Simulation summary

Crystal	Symmetry	Case	Theory	Calculated E_gap [eV]	observed
tetragonal BaTiO3	P4mm	+1.8% shear strain between [100] and [001]	MN15	5.26	unstrained BaTiO3 (P4mm): band gap = 3.4 eV